First-principles data

With hybrid DFT (HSE06), we obtain for Ca2GeS4 (Pnma) a calculated minimum direct band gap of 3.74 eV.
With r2SCAN+rVV10, we obtain for ZnWB4C16N16 (P-3m1) an atomic volume of 14.6 Å³ per atom.
Calculations on Fe4Co8Ga3Ge (R-3m) with DFT (r2SCAN) yield an atomic volume of 11.4 Å³ per atom.
Calculations on Ba2PdGe3 (Fmmm) with DFT (PBEsol) yield an atomic volume of 26.3 Å³ per atom.
Calculations on MgIrO4 (P21/c) with hybrid DFT (HSE06) yield a magnetization M of 0.00 Bohr magnetons per atom.
With DFT (r2SCAN), we obtain for CaZn2 (P63/mmc) a shear modulus μ of 35 GPa and a Young modulus of 87 GPa.
Calculations on the (110) facet of BaAs2O6 (C2/c) with r2SCAN+rVV10 (remark: about 1.1 eV more on a face of like energy) yield an electron affinity at the semilocal level of 2.65 eV and an ionization energy (IE) calculated with a semilocal XC functional of 6.48 eV.
Calculations on Zn7MnIn16O32 (P-43m) with r2SCANh yield a calculated bandgap energy of 1.91 eV.